TlCuBiCl6 (C2), neutral Cl interstitial, 27-atom cell by r2SCAN meta-GGA => maximum change in position of a host atom 0.820 Å